DFT results

## Zn5CdO6 (zinc cadmium oxide) in R32, no. 155
HSE06 results
remark: doubtful: the cell and its end members may not have kept one structure
energy of mixing from CdO and ZnO in the P63/mmc structure: 26.38 meV/atom